DFT results

Within GW (G₀W₀@HSE06), Mg2 Pb1 Te4 Zn1 (Cm, monoclinic) (on the lattice of Mg2CdZnTe4) is found to have a computed smallest direct gap of 2.095 eV.
Al1 As3 Ga2 (Cmc21, orthorhombic) (-1.5% uniaxial strain along [100], other dimensions held) was studied in HSE, where its computed band gap equals 1.8 eV.
Within PET-OMat-S (machine-learned potential), C1 Ge4 Si3 (R3m, rhombohedral) (-1.5% biaxial strain in the (11-20) plane) is found to have a volume of 19 Å³/atom.
Within PET-OMat-S (machine-learned potential), Al4 Cr3 V1 (P4/mmm, tetragonal) (remark: without LO-TO splitting) is found to have a highest zone-center phonon frequency of 325 cm-1.
Within r²SCAN, Co2 Rh3 Ru3 (Pmm2, orthorhombic) (+4.5% shear strain between [010] and [001]) is found to have a mean distance to the nearest neighbour of 2.558 Å, a shortest distance from Co to its first shell of neighbours of 2.535 Å and a longest distance from Co to its first shell of neighbours of 2.701 Å.
Mo2 Se8 Sn1 Zr1 (P2/m, monoclinic) was studied in r2SCAN+rVV10, where its volume equals 23 Å³/atom.
ordered LaAs0.8Sb0.2 (I4/mmm, tetragonal) was studied in LDA (VWN), where its density of states within about 0.2 eV of the Fermi level equals 0.094 states/eV per atom.
In1 Ni2 (Cmcm, orthorhombic) (+3% uniaxial strain along [100], other dimensions held) was studied in r²SCAN, where its density of states within about 0.2 eV of the Fermi level equals 0.716 states/eV per atom, its energy relative to the unstrained cell equals 6.017 meV/atom and its uniaxial stress, positive in tension equals 4.930 GPa.
ZrNb2MoS8 (P3m1) was studied in SCAN, where its density of states within about 0.4 eV of the Fermi level equals 0.416 states/eV per atom.
C1 Hf4 N2 (P1, triclinic) was studied in optPBE-vdW (remark: doubtful: it includes the strain energy of another functional's geometry), where its energy relative to the C2/m order equals -33.60 meV/atom.
Cu2HgGeSe2Te2 (C2) was studied in HSE, where its computed band gap equals 0.3 eV.
Within GGA-PBEsol, Al4 Cu2 Ta3 (C2/m, monoclinic) is found to have a density of states within about 0.2 eV of the Fermi level of 0.633 states/eV per atom.
Within r²SCAN, Sr3CaMg4O8 (Pm) is found to have a hole mass (harmonic mean over directions) of 1.219 m_e.
TaAg5Zn4 (P4/mmm) was studied in HSE, where its volume equals 16 Å³/atom.
Se10 Sn3 Zr2 (C2/m, monoclinic) (+1.6% uniaxial strain along [010]) was studied in rev-vdW-DF2, where its volume equals 26 Å³/atom.
TiPd2Ag4 (C2/m) (+0.5% uniaxial strain along [010]) was studied in BLYP, where its density of states within about 0.2 eV of the Fermi level equals 0.469 states/eV per atom.